InFeVBr₆ (P312, trigonal) by HSE (remark: not the ground state; doubtful) => theoretical energy gap 0.49 eV
Pt₂CuAl (P4/mmm, tetragonal) by r²SCAN => electrical resistivity at 300 K 11.0 micro-ohm cm
1T-TiTe2 (P-3m1), on the lattice of TaTe2 by rVV10 => nearest-neighbor distance averaged over all atoms 2.795 Å, average of the 6 shortest interatomic distances from the Ti site 2.795 Å
EuAl₂GaSi (I4mm, tetragonal) by r²SCAN => density of states within about 0.2 eV of the Fermi energy 0.543 states/eV per atom, spin polarisation near the Fermi level 17.73 %, largest local spin magnetic moment μ_spin 6.514 μ_B
La₃InCu₄O₈ (R3̄m, rhombohedral) by PET-OMAD-S (machine-learned potential) => elastic stiffness constant C44 28.38 GPa, Γ-point frequency of the computational cell's topmost phonon branch 663.1 cm-1, E_mix (ref. LaCuO₂ and InCuO₂, both R3̄m) 30.05 meV/atom, νH 0.411, polycrystalline longitudinal elastic wave velocity vl 5.614 km/s, isotropic aggregate VS 2.186 km/s
Mn₃AsTe₄ (I4̄2m, tetragonal) by r²SCAN (remark: not the ground state; without LO-TO splitting) => ω_max(Γ) 187 cm-1
Ca2SnSe2S (Imm2), +1.5% biaxial strain in the (001) plane by rSCAN => strain energy per atom 3.619 meV/atom, average in-plane normal stress (+ tensile, − compressive) 1.513 GPa
cubic strontium chloride, -2.4% isotropic strain within the (111) plane by GW (G₀W₀@LDA) => theoretical minimum direct energy gap 7.924 eV [experiment: unstrained SrCl2 (Fm-3m): band gap = 7.5 eV]